Calculated properties

Task: estimate the HSE06 result for the (100) face of barium zirconium titanium oxide (Ba8ZrTi7O24) in I4mm (Ba8O8-terminated, with ZrTi7O16 beneath, from the bulk band edges).
Answer: CBM depth below vacuum 0.38 eV